Crystal	Space group	Functional	Formation energy from the elements [eV/atom]
orthorhombic Ti3Pt3Ge2Si	Imm2, #44	GGA-PBEsol	-0.9